First-principles data

formula	symmetry	functional	remark	result
ScNiP (scandium nickel phosphide)	F-43m	HSE06	-	calculated minimum direct band gap 1.728 eV
VSe (vanadium(II) selenide)	P6_3/mmc	PBEsol	not the ground state	magnetic moment 1.01 μB per atom